First-principles data

4H-SiC(0001), with one H on each top Si atom, after adsorbing 6.1 HCl per nm², reaction HCl(g) → HCl(surface, split or whole), A = 0.98 nm² per surface cell by r2SCAN+rVV10 (remark: this method missed its lab check on metals; a rebuilt layer, which a real surface needn't reach; on the hexagonally stacked one of this polytype's two terraces) -> mean ΔE_rxn from zero up to this coverage -0.42 eV, average reaction energy from 4.1 per nm² to this coverage -0.05 eV
initially pristine α-MoO3(010) with HF adsorbed at 3.1 nm⁻², reaction HF(g) → HF(surface, split or whole), A = 1.29 nm² per surface cell by RPBE//r2SCAN+rVV10 (remark: not checked against measurements; the slab may be too thin) -> mean ΔE_rxn from zero up to this coverage -0.13 eV, average reaction energy from 1.5 per nm² to this coverage -0.26 eV
bare InP(110) following chlorine adsorption, 1.4 × 10¹⁴ cm⁻² Cl added, reaction 1/2 Cl2(g) → Cl(surface), A = 1.47 nm² per surface cell by r2SCAN+rVV10 (remark: this method missed its lab check on metals) -> mean ΔE_rxn from zero up to this coverage -1.70 eV
rearranged form of amorphous SiO2 with OH, after replacing 1.4 OH per nm² by F, reaction OH(surface) + HF(g) → F(surface) + H2O(g), 1.45 nm² cell by HSE06//r2SCAN+rVV10 (remark: not checked against measurements; one patch of a glass that a learned potential made) -> mean ΔE_rxn from zero up to this coverage -0.38 eV, average reaction energy from 0.7 per nm² to this coverage -0.37 eV
initially unpassivated aluminum (111) surface with iodine adsorbed to an areal density of 7.3 atoms/nm², reaction HI(g) → I(surface) + 1/2 H2(g), A = 0.83 nm² per surface cell by rev-vdW-DF2//r2SCAN+rVV10 (remark: r2SCAN+rVV10 missed its lab check; a rebuilt layer, which a real surface needn't reach) -> mean ΔE_rxn from zero up to this coverage -1.31 eV
initially bare Mo(110), after adsorbing 3.6 S per nm², reaction H2S(g) → S(surface) + H2(g), 0.84 nm² cell by rev-vdW-DF2//r2SCAN+rVV10 (remark: r2SCAN+rVV10 missed its lab check) -> mean ΔE_rxn from zero up to this coverage -3.12 eV
HF-covered MgO(100) (0.7 HF/nm², initially bare), reaction HF(g) → HF(surface, split or whole), A = 1.41 nm² per surface cell by RPBE//r2SCAN+rVV10 (remark: not checked against measurements) -> mean ΔE_rxn from zero up to this coverage -0.66 eV
initially unpassivated iridium (111) surface with bromine adsorbed to an areal density of 1.3 atoms/nm², reaction HBr(g) → Br(surface) + 1/2 H2(g), A = 0.76 nm² per surface cell by RPBE//r2SCAN+rVV10 (remark: r2SCAN+rVV10 missed its lab check) -> mean ΔE_rxn from zero up to this coverage -0.77 eV
anatase-phase TiO2(101) slab, bare at the start, after O → 2 F replacement at 5.2 O sites per nm², reaction O(surface) + 2 HF(g) → 2 F(surface) + H2O(g), A = 1.16 nm² per surface cell by rev-vdW-DF2//r2SCAN+rVV10 (remark: not checked against measurements) -> mean ΔE_rxn from zero up to this coverage -1.30 eV, average reaction energy from 3.4 per nm² to this coverage -1.29 eV
hydroxylated monoclinic ZrO2(-111), with 4.5 bridging OH per nm², after adsorbing 1.5 HCl per nm², reaction HCl(g) → HCl(surface, split or whole), 1.33 nm² cell by rev-vdW-DF2//r2SCAN+rVV10 (remark: not checked against measurements; a rebuilt layer, which a real surface needn't reach) -> mean ΔE_rxn from zero up to this coverage -1.65 eV, average reaction energy from 0.8 per nm² to this coverage -1.67 eV
bare RuAl(110) following oxygen adsorption, 4.0 × 10¹⁴ cm⁻² O added, reaction 1/2 O2(g) → O(surface), A = 1.00 nm² per surface cell by rev-vdW-DF2//r2SCAN+rVV10 (remark: r2SCAN+rVV10 missed its lab check; r2SCAN+rVV10's magnetism here may be an artefact; this coverage is unstable against its neighbours, or a lower structure was missed) -> mean ΔE_rxn from zero up to this coverage -3.16 eV, average reaction energy from 1.0 per nm² to this coverage -3.16 eV
(-111) surface of monoclinic HfO2, bare at first, after ligand exchange of 10.7 O per nm² at a ratio of 2 F per O, reaction O(surface) + F2(g) → 2 F(surface) + 1/2 O2(g), A = 1.31 nm² per surface cell by HSE06//r2SCAN+rVV10 (remark: not checked against measurements; a rebuilt layer, which a real surface needn't reach) -> mean ΔE_rxn from zero up to this coverage -4.64 eV
initially bare amorphous Al2O3 surface at an adsorbed HCl coverage of 2.7 nm⁻², reaction HCl(g) → HCl(surface, split or whole), A = 1.11 nm² per surface cell by r2SCAN+rVV10 (remark: not checked against measurements; a rebuilt layer, which a real surface needn't reach; one patch of a glass that a learned potential made) -> mean ΔE_rxn from zero up to this coverage -2.04 eV, average reaction energy from 0.9 per nm² to this coverage -1.76 eV
diamond (100) surface, initially bare with (2×1) symmetric dimers, with 23.7 × 10¹⁴ O atoms/cm² adsorbed, reaction O(g) → O(surface), A = 1.01 nm² per surface cell by RPBE//r2SCAN+rVV10 (remark: r2SCAN+rVV10 missed its lab check on metals; a rebuilt layer, which a real surface needn't reach; r2SCAN+rVV10's magnetism here may be an artefact) -> mean ΔE_rxn from zero up to this coverage -5.00 eV
initially bare Si0.5Ge0.5(100), with buckled dimers (p(2×2)), after adsorbing 9.8 F per nm², reaction F(g) → F(surface), A = 1.23 nm² per surface cell by rev-vdW-DF2//r2SCAN+rVV10 (remark: r2SCAN+rVV10 missed its lab check on metals; a rebuilt layer, which a real surface needn't reach; one random arrangement of the alloy) -> mean ΔE_rxn from zero up to this coverage -5.44 eV
initially unpassivated copper (110) surface with chlorine adsorbed to an areal density of 5.6 atoms/nm², reaction Cl(g) → Cl(surface), A = 0.72 nm² per surface cell by RPBE//r2SCAN+rVV10 (remark: r2SCAN+rVV10 missed its lab check) -> mean ΔE_rxn from zero up to this coverage -3.14 eV
germanium (100) surface, initially bare with p(2×2) buckled dimers, with 7.8 × 10¹⁴ H atoms/cm² adsorbed, reaction 1/2 H2(g) → H(surface), A = 1.28 nm² per surface cell by r2SCAN+rVV10 (remark: this method missed its lab check on metals; a rebuilt layer, which a real surface needn't reach) -> mean ΔE_rxn from zero up to this coverage -0.53 eV, average reaction energy from 6.2 per nm² to this coverage 0.01 eV
initially bare TiN(100), after adsorbing 11.2 O per nm², reaction H2O(g) → O(surface) + H2(g), 0.71 nm² cell by rev-vdW-DF2//r2SCAN+rVV10 (remark: not checked against measurements; a rebuilt layer, which a real surface needn't reach; the slab may be too thin) -> mean ΔE_rxn from zero up to this coverage -0.61 eV
initially bare AlN(10-10), after replacing 2.2 N per nm² by 3 Cl each, reaction N(surface) + 3/2 Cl2(g) → 3 Cl(surface) + 1/2 N2(g), 0.93 nm² cell by rev-vdW-DF2//r2SCAN+rVV10 (remark: not checked against measurements) -> mean ΔE_rxn from zero up to this coverage -6.45 eV
hydroxylated bixbyite In2O3(111), with 3.4 bridging OH per nm², after replacing 0.6 OH per nm² by Cl, reaction OH(surface) + HCl(g) → Cl(surface) + H2O(g), 1.78 nm² cell by r2SCAN+rVV10 (remark: not checked against measurements) -> mean ΔE_rxn from zero up to this coverage -1.05 eV
initially bare Rh(111), after adsorbing 16.1 H per nm², reaction 1/2 H2(g) → H(surface), 0.75 nm² cell by r2SCAN+rVV10 (remark: this method missed its lab check; r2SCAN+rVV10's magnetism here may be an artefact) -> mean ΔE_rxn from zero up to this coverage -0.59 eV, average reaction energy from 12.1 per nm² to this coverage -0.55 eV
Si(110)-H surface (one H on each top Si atom) at an adsorbed HF coverage of 3.2 per nm², reaction HF(g) → HF(surface, split or whole), A = 1.25 nm² per surface cell by HSE06//r2SCAN+rVV10 (remark: r2SCAN+rVV10 missed its lab check on metals; a rebuilt layer, which a real surface needn't reach) -> mean ΔE_rxn from zero up to this coverage -0.85 eV, average reaction energy from 2.4 per nm² to this coverage -0.92 eV
structurally rearranged OH-functionalized amorphous InGaZnO4 surface following OH-to-Br ligand exchange at 0.9 nm⁻², reaction OH(surface) + 1/2 Br2(g) → Br(surface) + 1/2 O2(g) + 1/2 H2(g), A = 1.16 nm² per surface cell by HSE06//r2SCAN+rVV10 (remark: not checked against measurements; one patch of a glass that a learned potential made) -> mean ΔE_rxn from zero up to this coverage 0.95 eV
β-phase Si3N4(0001) with 6.0 nm⁻² OH and 6.0 nm⁻² NH, with 2.0 nm⁻² OH exchanged for F, reaction OH(surface) + HF(g) → F(surface) + H2O(g), A = 1.50 nm² per surface cell by rev-vdW-DF2//r2SCAN+rVV10 (remark: not checked against measurements; the starting surface has a lower form) -> mean ΔE_rxn from zero up to this coverage -0.36 eV, average reaction energy from 0.7 per nm² to this coverage -0.39 eV
initially bare cubic TaN(100), after adsorbing 5.2 Cl per nm², reaction Cl(g) → Cl(surface), 0.77 nm² cell by r2SCAN+rVV10 (remark: not checked against measurements; r2SCAN+rVV10's magnetism here may be an artefact; the starting surface has a lower form) -> mean ΔE_rxn from zero up to this coverage -4.32 eV
initially unpassivated ruthenium (0001) surface with chlorine adsorbed to an areal density of 5.3 atoms/nm², reaction HCl(g) → Cl(surface) + 1/2 H2(g), A = 0.76 nm² per surface cell by RPBE//r2SCAN+rVV10 (remark: r2SCAN+rVV10 missed its lab check) -> mean ΔE_rxn from zero up to this coverage -1.14 eV
hydroxylated wurtzite ZnO(0001) (5.6 bridging OH nm⁻²) after Br substitution of 0.9 OH nm⁻², reaction OH(surface) + 1/2 Br2(g) → Br(surface) + 1/2 O2(g) + 1/2 H2(g), A = 1.08 nm² per surface cell by HSE06//r2SCAN+rVV10 (remark: not checked against measurements; a rebuilt layer, which a real surface needn't reach; the polar slab has an unscreened field) -> mean ΔE_rxn from zero up to this coverage 0.60 eV
initially unpassivated platinum (111) surface with oxygen adsorbed to an areal density of 15.0 atoms/nm², reaction H2O(g) → O(surface) + H2(g), A = 0.80 nm² per surface cell by rev-vdW-DF2//r2SCAN+rVV10 (remark: r2SCAN+rVV10 missed its lab check; a rebuilt layer, which a real surface needn't reach; r2SCAN+rVV10's magnetism here may be an artefact) -> mean ΔE_rxn from zero up to this coverage 1.57 eV
monolayer MoS2, after adsorbing 1.4 F per nm², reaction F(g) → F(surface), 1.40 nm² cell by RPBE//r2SCAN+rVV10 (remark: not checked against measurements) -> mean ΔE_rxn from zero up to this coverage -1.52 eV
otherwise bare NiSi(010) slab (Pnma, with b the smallest lattice parameter) carrying 0.9 H adatoms per nm², reaction H(g) → H(surface), A = 1.13 nm² per surface cell by RPBE//r2SCAN+rVV10 (remark: not checked against measurements; the starting surface has a lower form) -> mean ΔE_rxn from zero up to this coverage -2.74 eV
hydroxylated β-Ga2O3(010) surface (5.8 terminal OH nm⁻², 5.8 bridging OH nm⁻²) after substitution of Br for 5.8 OH nm⁻², reaction OH(surface) + HBr(g) → Br(surface) + H2O(g), A = 1.37 nm² per surface cell by r2SCAN+rVV10 (remark: not checked against measurements) -> mean ΔE_rxn from zero up to this coverage -0.47 eV, average reaction energy from 2.9 per nm² to this coverage -0.26 eV